Vacancy-mediated migration of bismuth in niobium nitride (P-6m2) (on Nb's site, paired with a vacancy of Nb) was studied in optB86b-vdW on r2SCAN geometries (remark: not checked against measurements), where its vacancy–solute binding energy, positive for attraction equals 0.62 eV.